DFT results

Calculations on Ti₆InGa (space group P-6m2, no. 187) (fixed Ti₆InBi cell) with DFT-HSE06 yield a lowest zone-centre optic mode frequency (negative when imaginary) of 82.27 cm⁻¹.
With DFT-PBEsol, we obtain for Pt2Al3 (space group I4/mmm) (on the lattice of Co2Al3) a lowest zone-centre optic mode frequency (negative when imaginary) of 98.14 cm⁻¹.